crystal, space group, case, functional, remark, result, expt.
Bi3SbSe3Te3, #8, -, HSE06+D3(BJ), -, theoretical widest gap near the Fermi level 0.693 eV; theoretical gap between filled and empty levels 0.693 eV, -
BaIr, #194, "(11-20) face, film 10.9 angstroms in thickness", HSE12s, -, density of states within about 0.2 eV of the Fermi level 0.931 states/eV per atom, -
TaNb4Si3, C2/c, "neutral Ta-on-Nb antisite, 32-atom cell", HISS, -, density of states within about 0.4 eV of the Fermi level 0.394 states/eV per atom, -
B4 magnesium selenide, -, -, HSE06@PBE, -, theoretical widest gap near the Fermi level 3.642 eV; theoretical gap between filled and empty levels 3.642 eV, "MgSe (zinc blende, F-43m): band gap = 4.05 eV (300 K)"
CdZn4Te5, #8, "(010) face, film 6.5 angstroms in thickness", r²SCAN+D4, -, surface energy 0.41 J/m², -
BaB2GeO6, #148, -, DFT-PBEsol, -, mean electronic relative permittivity 3.353; long-wavelength refractive index (mean over directions) 1.831, -
SrFe2NAs, #63, "(100) face, film 7.7 angstroms in thickness", hybrid DFT (HSE06), doubtful: it includes the strain energy of another functional's geometry, surface energy -0.50 J/m², -
Sc6IrSb2, #157, "neutral Sc monovacancy (12-fold site), 27-atom host supercell, chemical potentials taken from the elemental phases", hybrid DFT (HSE06), doubtful: it includes the strain energy of another functional's geometry, formation energy 1.88 eV, -
Sc4ZrAg5, #123, -, hybrid DFT (HSE06), -, density of states within about 0.2 eV of the Fermi level 0.679 states/eV per atom, -
Sb3AsSe8, #8, -, PET-MAD-S 1.6+D3(BJ) (machine-learned potential), -, volume 27.1 Å³ per atom, -
VSn2S6, #148, -, optB86b-vdW, -, density of states within about 0.2 eV of the Fermi level 0.406 states/eV per atom, -
HgTeSe2, #12, "ultrathin sheet, layer count 1", rVV10, -, formation energy 0.17 eV per atom, -
CeCu2In, #225, "(110) face, film 7.0 angstroms in thickness", DFT-PBEsol, -, mean distance to the nearest neighbour 2.766 Å; distance between the film's outermost nuclei 4.852 Å; shortest distance between two atoms 2.731 Å, -
SrHfO3 (strontium hafnate), #148, "neutral Li interstitial, 30-atom host supercell, chemical potentials taken from the elemental phases", WC, doubtful: it includes the strain energy of another functional's geometry, formation energy 0.88 eV, -
InGaS2, Cm, "sheet, 1 layer", HSE03, doubtful, electron affinity 3.39 eV, -
Be3ZnTe4, P-43m, "As substituting for Te, 1 in 32", DFT-PBEsol, -, substitution energy 1.10 eV, -
SrAuP, #119, "neutral O interstitial, 30 atoms per supercell", DFT-PBEsol, -, density of states within about 0.4 eV of the Fermi level 0.211 states/eV per atom, -
InAl7P4As4, #6, "substitutional Te on the P site (site 2 of 4), sublattice concentration 1/16", DFT-PBEsol, doubtful, substitution energy 1.40 eV, -
NaAlSi, #129, -, DFT-PBEsol, -, formation energy -0.10 eV per atom, -
2H-ScCuO2, P63/mmc, "Mo substituting for Sc, 1 in 8", DFT (r2SCAN), -, lattice constant a 3.213 Å; lattice constant c 11.38 Å; mean distance from the doped site to its 6 nearest neighbours 2.133 Å; change in volume per atom 0.043 %, -
MnAl, P4/mmm, -, AM05, -, density of states within about 0.4 eV of the Fermi level 0.617 states/eV per atom; spin polarisation near the Fermi level -41.67 %; largest spin moment on one atom 2.253 μB, "MnAl (τ, P4/mmm): ordered moment = 1.94 μB (for Mn)"
Zr2AgAuZn4, #38, -, HSEsol, doubtful: it includes the strain energy of another functional's geometry, energy of mixing from ZrAuZn2 and ZrAgZn2 in the Cmcm structure 2.428 meV/atom, -
Mg6TlIn3Ga6, #5, -, vdW-DF2, -, density of states within about 0.4 eV of the Fermi level 0.400 states/eV per atom, -
Zr3S2Se4, #156, "substitutional Br on the Se site (site 4 of 4), sublattice concentration 1/16", r²SCAN+D3(BJ), doubtful, net spin moment of the cell 0.285 μB; largest spin moment on one atom 0.044 μB, -